rhombohedral CoCuSi4 (space group R-3m)
functional: r²SCAN
remark: doubtful: it includes the strain energy of another functional's geometry
E_f: -0.11 eV atom⁻¹

GaAlAs2, (11-20) film, about 10 Å thick ({110} on the underlying cubic axes)
functional: PBE0@PBE
calculated VBM–CBM gap: 2.08 eV

LaY5Al2O12 (space group Cm)
functional: GGA-PBEsol
mean atomic volume: 13.2 Å^3/atom

hexagonal WMo3Te8 (space group P-6m2), v_Te^0 defect (site 2 of 4), supercell size: 36 atoms
functional: GGA-PBEsol
net magnetic moment of the simulation cell (spin only): 2 Bohr magnetons
maximum atom-resolved spin moment: 0.751 Bohr magnetons

rhombohedral In2SeS (space group R3m)
functional: PBE+D3(BJ)
unit cell dimension a: 3.960 angstrom
unit-cell parameter c: 24.54 angstrom

TaWS2Se2 (space group P3m1), As substituting for S (next to 3 Ta), 1 in 8
functional: PBE+D3(BJ)
unit cell dimension a: 3.291 angstrom
unit-cell parameter c: 12.41 angstrom
⟨d⟩ from the doped site to its 3 NNs: 2.575 angstrom
relative change in volume per atom: 0.480 %

orthorhombic Ga2AlAs3 (space group Imm2), (010) slab, film 12.1 angstroms in thickness
functional: HSE06@PBE
VBM depth below vacuum: 5.47 eV

orthorhombic BaF2 (space group Pnma), (001) surface, 12.0 Å film
functional: HSE03
VBM depth below vacuum: 8.08 eV